Computed values

N_Se substitution with a neighbouring V_Se on the far side of free-standing 1L 2H-WSe2
functional: r2SCAN+rVV10
remark: a lower bound, as the guest's own compounds aren't counted; not checked against measurements
formation energy when neutral (W-rich, with N from N2 gas): 1.76 eV
formation energy when neutral (Se-rich, with N from N2 gas): 3.38 eV

Y adatom defect in free-standing monolayer WS2 (2H phase)
functional: rev-vdW-DF2
remark: the same atoms are lower as another defect; not checked against measurements
formation energy when neutral (from hcp Y): 2.26 eV

V-for-Mo substitution in 2% biaxially tensile-strained freestanding monolayer 2H-MoS2
functional: hybrid DFT (HSE06)
remark: a hybrid suits the metal reservoir poorly; a lower bound, as the guest's own compounds aren't counted; not checked against measurements
formation energy when neutral (Mo-rich, with V from bcc V): 0.18 eV
formation energy when neutral (S-rich, with V from bcc V): -2.70 eV